Calculated properties

K2NiF4-type ZrBa₂O₄; r2SCAN; self-trapped hole level depth: 1.52 eV; self-trapping energy of the hole polaron: 0.50 eV